Compound	System	Functional	Remark	Result
an extra C atom in amorphous Ti47N33O20	in one cell, at the most stable site, with nearby atoms Ti 2.04, Ti 2.08, Ti 2.11, Ti 2.13, Ti 2.18, Ti 2.29 Å away, without zero-point energy	PBEsol on rescaled r²SCAN geometries	not checked against measurements; a site's energy may be too low, if the glass itself settled; a most stable site has a host atom moved to another place, and a lower one may have been missed; a learned potential made the glass	solution energy at the most stable site (per atom, from diamond) -1.06 eV
excess nitrogen atom in a-Ti35Si22N43	avg. over cells, w/o ZPE	PBEsol on rescaled r²SCAN geometries	not checked against measurements; a most stable site has a host atom moved to another place, and a lower one may have been missed; a learned potential made the glass	solution energy at the most stable site (per atom, from N2 gas) -1.97 eV
excess argon atom in a-TiSi	avg. over cells, w/o ZPE	RPBE on rescaled r²SCAN geometries	not checked against measurements; a site's energy may be too low, if the glass itself settled; a most stable site has a host atom moved to another place, and a lower one may have been missed; a learned potential made the glass	solution energy at the most stable site (per atom, from Ar gas) 4.40 eV
excess nitrogen atom in a-W2C	one cell, deepest site, nearby atoms: W (2.02, 2.05, 2.07, 2.13, 2.55 Å), ZPE omitted	PBEsol on rescaled r²SCAN geometries	not checked against measurements; a most stable site has a host atom moved to another place, and a lower one may have been missed; a learned potential made the glass	solution energy at the most stable site (per atom, from N2 gas) -1.60 eV